Calculated properties

LAK on r2SCAN geometries predicts that an O atom (bonded to 1 In, 1 Ga and 1 Zn; 3.73 Å from the defect) at an O vacancy holding one H (charge +1; as H on metal; the missing O was bonded to 2 Ga and 1 Zn; nearest metals Ga at 1.9 Å, Zn at 2.7 Å, Ga at 3.1 Å, Zn at 3.2 Å and Ga at 3.3 Å) in amorphous InGaZnO4 with a low mass density of 5.24 g cm⁻³ (remark: such values missed their lab check; a learned potential made the glass) has a quadrupole coupling C_Q of ¹⁷O of 4.77 MHz.